According to r2SCAN+rVV10, NaGeBr3 in R3c has a shear modulus of 8.5 GPa and a Young's modulus of 22 GPa.